Calculated properties

BSE on r2SCAN gives CaLaGa$_{3}$S$_{7}$ (space group Cmm2, orthorhombic) (element: S) a depth of the S K edge's first peak under the conduction band by the Bethe-Salpeter equation of -0.9 eV and a linear dichroism of the S K edge of 0.21 Mb.
BSE on r2SCAN predicts that Cu$_{2}$MgSiSe$_{2}$S$_{2}$ (space group Pmn2$_{1}$, orthorhombic) (element: S) has a depth of the S K edge's first peak under the conduction band by the Bethe-Salpeter equation of -0.8 eV and a linear dichroism of the S K edge of 0.15 Mb.